Within optPBE-vdW, a (11-20)-oriented surface of TaVN in P3m1 (6.0 Å thick layer) is found to have a vacuum work function of 3.94 eV. Within r2SCAN+rVV10, a (101)-oriented surface of CoAuSn₄ in P4/mmm (11.1 Å thick layer) is found to have a vacuum work function of 4.38 eV.